Calculations on the (100) surface of Ti3Ta [Imm2] (4.2 Å film) with r2SCAN+D3(BJ)-ATM+SOC yield an electron work function of 3.49 eV.
Calculations on the (010) surface of orthorhombic La$_2$InGe [Amm2, #38] (t$_{film}$ = 13.9 Å) with PBEsol yield an electron work function of 3.12 eV.
Calculations on the (11$\bar{2}$0) surface of hexagonal ZrNiCuAl [P$\bar{6}$m2, #187] (t$_{film}$ = 4.1 Å) with PBEsol yield an electron work function of 4.38 eV.
Calculations on the (110) surface of tetragonal In$_2$GaTe$_3$ [I4/mmm, #139] (t$_{film}$ = 12.1 Å) with r2SCAN yield an electron work function of 4.53 eV.
With r2SCAN, we obtain for the (100) surface of orthorhombic CuZn$_3$Ga [Cmcm, #63] (t$_{film}$ = 4.3 Å) an electron work function of 4.55 eV.
Calculations on the (001) surface of orthorhombic TaNbGe [Pnma, #62] (t$_{film}$ = 16.9 Å) with r2SCAN+SOC yield an electron work function of 4.29 eV.
With r2SCAN, we obtain for the (110) surface of monoclinic Mg$_2$Pd$_4$Sn$_3$ [C2/m, #12] (t$_{film}$ = 7.8 Å) an electron work function of 3.90 eV.
With r2SCAN, we obtain for the (100) surface of orthorhombic HfTi$_2$O [Cmmm, #65] (t$_{film}$ = 4.6 Å) an electron work function of 3.87 eV.
Calculations on the (110) surface of tetragonal Pt$_3$AuZn$_4$ [P4/mmm, #123] (t$_{film}$ = 4.0 Å) with WC yield an electron work function of 4.46 eV.
With PBEsol, we obtain for the (10$\bar{1}$0) surface of trigonal Mo$_2$CoNi$_2$Si$_4$ [P$\bar{3}$m1, #164] (t$_{film}$ = 9.8 Å) an electron work function of 4.63 eV.
With HSE06, we obtain for the (100) surface of tetragonal ScFe$_4$As$_2$ [P4$_2$/mnm, #136] (t$_{film}$ = 6.9 Å) (remark: doubtful) an electron work function of 4.60 eV.
Calculations on the (11$\bar{2}$0) surface of hexagonal Hf$_4$InGaN$_2$ [P$\bar{6}$m2, #187] (t$_{film}$ = 4.8 Å) with r2SCAN yield an electron work function of 3.57 eV.